{"formula": "Nb2Ru", "sg": "Fmmm, No. 69", "xc": "r2SCAN+D3(BJ)-ATM+SOC", "volume [Å³/atom]": 16}
{"formula": "Ca4LuB3O10", "sg": "Cm, No. 8", "case": "neutral O monovacancy (site 5 of 6), 36-atom supercell, referenced to the pure elements", "xc": "r²SCAN", "defect formation energy [eV]": 6.7}
{"formula": "Sr2IrAuC", "sg": "P4/mmm, No. 123", "case": "Si at the C position, site fraction 1/6", "xc": "OFR2", "density of states within about 0.4 eV of the Fermi level [states/eV per atom]": 0.364}
{"formula": "RuTlF6", "sg": "R-3, No. 148", "case": "Ti at the Ru position, site fraction 1/4", "xc": "PBEsol+SOC", "net spin moment of the cell [μB]": 7.969, "largest spin moment on one atom [μB]": 1.911, "largest orbital moment on one atom, in size [μB]": 0.035}
{"formula": "GeAs2Te4", "sg": "R-3m, No. 166", "case": "Ir at the Ge position, site fraction 1/4", "xc": "rev-vdW-DF2", "remark": "doubtful: it includes the strain energy of another functional's geometry", "substitution energy [eV]": 0.7}
{"formula": "Cd6S2Se3Te", "sg": "P31m", "case": "(10-10) surface, 12.9 Å film", "xc": "HSE06", "computed smallest direct gap [eV]": 2.238}
{"formula": "Nb8Zr", "sg": "C2/m, No. 12", "xc": "r²SCAN", "volume [Å³/atom]": 19}
{"formula": "Mg3HgSe2Te2", "sg": "Amm2", "xc": "MACE-MPA-0 (machine-learned potential)", "energy of formation [eV/atom]": -0.8}